GGA-PBEsol run on Cd3Se2Te (Fdd2), sulfur incorporated on the selenium sublattice (SSe) (site 2 of 3), 1 in 8 finished: substitution energy = -0.11 eV